{"compound": "a-Ga-Zn-O (cation ratio Ga:Zn = 5:1)", "system": "Ga atom (bonded to 5 O at 1.86 to 2.17 Å), defect-free, quenched sample 5", "method": "r²SCAN", "remark": "such values missed their lab check; a learned potential made the glass", "⁷¹Ga QCC (C_Q) [MHz]": -19.1, "EFG asymmetry parameter η": 0.59}
{"compound": "a-In-Ga-O (cation ratio In:Ga = 1:2)", "system": "Ga atom (bonded to 5 O at 1.82 to 2.31 Å), defect-free, quenched sample 3", "method": "HSE06 on r²SCAN geometries", "remark": "such values missed their lab check; a learned potential made the glass", "⁷¹Ga QCC (C_Q) [MHz]": -29.9}
{"compound": "amorphous phase of In-Ga-Zn-O with 1:4:1 cation stoichiometry", "system": "Ga atom (bonded to 4 O at 1.82 to 1.97 Å), defect-free, quenched sample 6", "method": "HSE06 on r²SCAN geometries", "remark": "such values missed their lab check; a learned potential made the glass", "⁷¹Ga QCC (C_Q) [MHz]": 25.7}
{"compound": "amorphous In-Ga-Zn oxide (In:Ga:Zn = 3:2:1)", "system": "Ga atom (bonded to 5 O; to 4 O without the defect; 3.95 Å from the defect) at an O vacancy holding one H (charge +1; as H on metal; the missing O was bonded to 3 In and 1 Ga; nearest metals In at 2.1 Å, In at 2.3 Å, In at 2.3 Å, Ga at 2.4 Å and Ga at 3.7 Å)", "method": "r²SCAN", "remark": "such values missed their lab check; a learned potential made the glass", "⁷¹Ga QCC (C_Q) [MHz]": -8.1, "EFG asymmetry parameter η": 0.47}
{"compound": "amorphous Ga-Zn oxide (Ga:Zn = 1:1)", "system": "Ga atom (bonded to 5 O at 1.95 to 2.02 Å), defect-free, quenched sample 5", "method": "r²SCAN", "remark": "such values missed their lab check; a learned potential made the glass", "⁷¹Ga QCC (C_Q) [MHz]": 16.7, "EFG asymmetry parameter η": 0.11}
{"compound": "amorphous Ga2O3", "system": "Ga atom (bonded to 5 O; 3.84 Å from the defect) at interstitial H (charge +1; as a hydroxyl; nearest metals Ga at 2.4 Å, Ga at 2.4 Å, Ga at 2.8 Å, Ga at 3.0 Å and Ga at 3.3 Å)", "method": "HSE06 on r²SCAN geometries", "remark": "such values missed their lab check; a learned potential made the glass", "⁷¹Ga QCC (C_Q) [MHz]": -27.8}
{"compound": "amorphous Ga-Zn oxide (Ga:Zn = 2:1)", "system": "Ga atom (neighbours O at 1.82, 1.85, 1.90 and 1.91 Å; nearest metal Ga at 3.02 Å; 2.16 Å from the defect) at an O vacancy (charge +2; the missing O was bonded to 2 Ga and 2 Zn; nearest metals Ga at 2.2 Å, Zn at 2.4 Å, Ga at 2.4 Å, Zn at 2.7 Å and Zn at 2.8 Å)", "method": "LAK on r²SCAN geometries", "remark": "such values missed their lab check; a learned potential made the glass", "⁷¹Ga QCC (C_Q) [MHz]": 28.2, "EFG asymmetry parameter η": 0.44}
{"compound": "amorphous In-Ga oxide (In:Ga = 1:1)", "system": "Ga atom (bonded to 4 O at 1.85 to 1.90 Å) (the lower in coupling of 2 such), defect-free, quenched sample 7", "method": "HSE06 on r²SCAN geometries", "remark": "such values missed their lab check; a learned potential made the glass", "⁷¹Ga QCC (C_Q) [MHz]": 12.9}
{"compound": "a-In-Ga-O (cation ratio In:Ga = 1:5)", "system": "Ga atom (bonded to 4 O at 1.78 to 1.95 Å), defect-free, quenched sample 6", "method": "HSE06 on r²SCAN geometries", "remark": "such values missed their lab check; a learned potential made the glass", "⁷¹Ga QCC (C_Q) [MHz]": 22.1}
{"compound": "amorphous In-Ga-Zn oxide (In:Ga:Zn = 2:3:1)", "system": "Ga atom (bonded to 4 O; 3.90 Å from the defect) at an O vacancy holding one H (charge +1; as H on metal; the missing O was bonded to 1 In, 1 Ga and 1 Zn; nearest metals In at 1.7 Å, Zn at 2.1 Å, Ga at 2.4 Å, In at 3.2 Å and In at 3.4 Å)", "method": "HSE06 on r²SCAN geometries", "remark": "such values missed their lab check; a learned potential made the glass; includes a lasting rearrangement of the glass", "⁷¹Ga QCC (C_Q) [MHz]": 20.8}
{"compound": "amorphous In-Ga-Zn oxide (In:Ga:Zn = 1:2:1)", "system": "Ga atom (bonded to 4 O; 3.75 Å from the defect) at an O vacancy (charge 0; the missing O was bonded to 2 Ga and 2 Zn; nearest metals Ga at 1.3 Å, Zn at 1.8 Å, Zn at 2.0 Å, Ga at 2.4 Å and Ga at 3.2 Å)", "method": "LAK on r²SCAN geometries", "remark": "such values missed their lab check; a learned potential made the glass; includes a lasting rearrangement of the glass", "⁷¹Ga QCC (C_Q) [MHz]": 16.7}